Relaxed structures from a DFT study of Ir at the Σ3 (111)[1-10] symmetric tilt grain boundary in bcc Mo

They can include metastable forms and reference structures, such as a clean host or a free molecule. Learned potentials proposed many of the starting structures, and made any amorphous part.

A slab (1 Ir and 120 Mo atoms), relaxed in r2SCAN with the first 20 atoms held:
121
Lattice="8.9117 0 0 4.4559 7.7178 0 0 0 39.11" pbc="T T F"
Mo 5.629 3.098 18.113
Mo 10.085 3.098 18.113
Mo 7.857 6.957 18.113
Mo 12.313 6.957 18.113
Mo 1.177 0.522 18.783
Mo 5.633 0.522 18.783
Mo 3.405 4.381 18.783
Mo 7.861 4.381 18.783
Mo 3.335 1.945 20.019
Mo 7.791 1.945 20.019
Mo 5.563 5.804 20.019
Mo 10.019 5.804 20.019
Mo 1.04 0.786 21.205
Mo 5.496 0.786 21.205
Mo 3.268 4.644 21.205
Mo 7.724 4.644 21.205
Mo 5.498 3.351 21.928
Mo 9.954 3.351 21.928
Mo 7.726 7.21 21.928
Mo 12.182 7.21 21.928
Ir 3.405 4.372 5.74
Mo 3.405 1.785 6.429
Mo 5.647 5.668 6.426
Mo 10.075 5.669 6.426
Mo 7.861 1.8 6.46
Mo 5.646 3.083 7.188
Mo 10.076 3.083 7.188
Mo 7.861 6.944 7.195
Mo 12.317 6.96 7.187
Mo 1.202 0.5 7.92
Mo 5.609 0.5 7.92
Mo 7.861 4.398 7.922
Mo 3.405 4.375 8.143
Mo 3.405 1.816 8.938
Mo 7.862 1.802 8.933
Mo 5.622 5.654 8.939
Mo 10.101 5.654 8.939
Mo 12.317 6.97 9.85
Mo 5.652 3.078 9.852
Mo 10.071 3.078 9.853
Mo 7.861 6.948 9.858
Mo 1.179 0.515 10.775
Mo 5.632 0.515 10.775
Mo 3.406 4.377 10.84
Mo 7.862 4.378 10.776
Mo 3.406 1.803 11.69
Mo 7.861 1.804 11.7
Mo 5.634 5.663 11.69
Mo 10.089 5.664 11.69
Mo 5.642 3.083 12.611
Mo 10.082 3.083 12.611
Mo 7.862 6.947 12.614
Mo 12.318 6.956 12.611
Mo 1.181 0.513 13.51
Mo 5.631 0.513 13.51
Mo 3.406 4.375 13.505
Mo 7.862 4.377 13.51
Mo 3.407 1.801 14.421
Mo 7.863 1.799 14.422
Mo 5.635 5.658 14.421
Mo 10.091 5.658 14.421
Mo 5.635 3.088 15.321
Mo 10.091 3.088 15.321
Mo 7.863 6.947 15.324
Mo 12.319 6.948 15.322
Mo 1.177 0.523 16.22
Mo 5.631 0.523 16.22
Mo 3.404 4.383 16.225
Mo 7.86 4.382 16.22
Mo 3.407 1.802 17.155
Mo 7.863 1.802 17.154
Mo 5.635 5.66 17.154
Mo 10.091 5.66 17.154
Mo 3.266 2.073 22.866
Mo 7.722 2.073 22.866
Mo 5.494 5.932 22.866
Mo 9.949 5.932 22.865
Mo 1.042 0.782 23.8
Mo 5.497 0.782 23.8
Mo 3.27 4.641 23.799
Mo 7.725 4.641 23.799
Mo 5.494 3.359 24.684
Mo 9.949 3.359 24.684
Mo 7.721 7.218 24.684
Mo 12.177 7.218 24.684
Mo 3.266 2.07 25.587
Mo 7.722 2.07 25.587
Mo 5.494 5.929 25.587
Mo 9.95 5.929 25.587
Mo 1.039 0.783 26.494
Mo 5.494 0.783 26.494
Mo 3.267 4.642 26.494
Mo 7.722 4.642 26.494
Mo 5.495 3.357 27.411
Mo 9.95 3.357 27.411
Mo 7.723 7.216 27.411
Mo 12.178 7.216 27.411
Mo 3.266 2.071 28.325
Mo 7.722 2.071 28.325
Mo 5.494 5.93 28.325
Mo 9.95 5.93 28.325
Mo 1.038 0.782 29.26
Mo 5.494 0.782 29.26
Mo 3.266 4.641 29.26
Mo 7.722 4.641 29.26
Mo 5.494 3.355 30.153
Mo 9.95 3.355 30.153
Mo 7.722 7.214 30.153
Mo 12.178 7.214 30.153
Mo 3.267 2.066 31.159
Mo 7.723 2.066 31.159
Mo 5.495 5.925 31.159
Mo 9.95 5.925 31.159
Mo 1.039 0.782 31.882
Mo 5.494 0.782 31.882
Mo 3.266 4.641 31.882
Mo 7.722 4.641 31.882
Mo 5.495 3.349 32.606
Mo 9.95 3.349 32.606
Mo 7.722 7.208 32.606
Mo 12.178 7.208 32.607

A slab (1 Ir and 119 Mo atoms), relaxed in r2SCAN with the first 20 atoms held:
120
Lattice="8.9117 0 0 4.4559 7.7178 0 0 0 39.11" pbc="T T F"
Mo 5.629 3.098 18.113
Mo 10.085 3.098 18.113
Mo 7.857 6.957 18.113
Mo 12.313 6.957 18.113
Mo 1.177 0.522 18.783
Mo 5.633 0.522 18.783
Mo 3.405 4.381 18.783
Mo 7.861 4.381 18.783
Mo 3.335 1.945 20.019
Mo 7.791 1.945 20.019
Mo 5.563 5.804 20.019
Mo 10.019 5.804 20.019
Mo 1.04 0.786 21.205
Mo 5.496 0.786 21.205
Mo 3.268 4.644 21.205
Mo 7.724 4.644 21.205
Mo 5.498 3.351 21.928
Mo 9.954 3.351 21.928
Mo 7.726 7.21 21.928
Mo 12.182 7.21 21.928
Mo 3.404 1.797 6.503
Mo 7.86 1.797 6.503
Mo 5.632 5.656 6.503
Mo 10.088 5.656 6.503
Mo 5.632 3.088 7.223
Mo 10.088 3.088 7.223
Mo 7.86 6.947 7.223
Mo 12.316 6.947 7.223
Mo 1.177 0.514 7.933
Mo 5.633 0.514 7.933
Mo 3.405 4.373 7.933
Mo 7.86 4.373 7.933
Mo 3.405 1.802 8.953
Mo 7.861 1.802 8.953
Mo 5.633 5.661 8.953
Mo 10.089 5.661 8.953
Mo 5.633 3.088 9.842
Mo 10.089 3.088 9.842
Mo 7.861 6.947 9.842
Mo 12.317 6.947 9.842
Mo 1.177 0.517 10.789
Mo 5.633 0.517 10.789
Mo 3.405 4.376 10.789
Mo 7.861 4.376 10.789
Mo 3.405 1.804 11.691
Mo 7.861 1.804 11.691
Mo 5.633 5.664 11.691
Mo 10.089 5.663 11.691
Mo 5.634 3.088 12.615
Mo 10.089 3.088 12.615
Mo 7.861 6.947 12.615
Mo 12.317 6.947 12.615
Mo 1.178 0.515 13.51
Mo 5.634 0.515 13.51
Mo 3.406 4.374 13.51
Mo 7.862 4.374 13.51
Mo 3.406 1.8 14.42
Mo 7.862 1.8 14.42
Mo 5.634 5.659 14.42
Mo 10.09 5.659 14.421
Mo 5.635 3.089 15.32
Mo 10.091 3.089 15.32
Mo 7.863 6.948 15.32
Mo 12.318 6.948 15.32
Mo 1.176 0.523 16.22
Mo 5.631 0.524 16.22
Mo 3.404 4.383 16.22
Mo 7.859 4.383 16.221
Mo 3.407 1.801 17.154
Mo 7.863 1.801 17.154
Mo 5.635 5.661 17.154
Mo 10.091 5.661 17.153
Mo 3.265 2.073 22.867
Mo 7.722 2.073 22.867
Mo 5.494 5.933 22.867
Mo 9.95 5.932 22.866
Mo 1.041 0.782 23.796
Mo 5.497 0.781 23.794
Mo 3.269 4.64 23.793
Mo 7.726 4.64 23.793
Mo 5.494 3.358 24.685
Mo 9.949 3.359 24.689
Mo 7.722 7.217 24.688
Mo 12.177 7.218 24.688
Mo 3.267 2.07 25.583
Mo 7.721 2.071 25.583
Mo 5.494 5.929 25.583
Mo 9.95 5.929 25.582
Mo 1.039 0.783 26.493
Mo 5.495 0.78 26.496
Mo 3.264 4.644 26.495
Mo 7.726 4.644 26.495
Mo 5.495 3.357 27.393
Mo 9.951 3.358 27.409
Mo 7.724 7.215 27.408
Mo 12.178 7.215 27.408
Mo 3.26 2.068 28.325
Mo 7.729 2.068 28.325
Mo 5.494 5.935 28.326
Mo 9.95 5.93 28.331
Mo 1.039 0.782 29.256
Mo 5.495 0.791 29.265
Mo 3.276 4.635 29.265
Mo 7.714 4.635 29.265
Mo 5.495 3.355 30.088
Mo 9.95 3.355 30.159
Mo 7.723 7.214 30.159
Mo 12.178 7.214 30.159
Mo 3.264 2.061 31.144
Mo 7.725 2.061 31.144
Mo 5.495 5.929 31.146
Mo 9.951 5.92 31.113
Mo 1.039 0.782 31.88
Mo 5.495 0.77 31.91
Mo 3.258 4.647 31.909
Mo 7.732 4.647 31.909
Ir 5.495 3.35 32.553
Mo 9.951 3.361 32.614
Mo 7.734 7.203 32.614
Mo 12.167 7.202 32.614
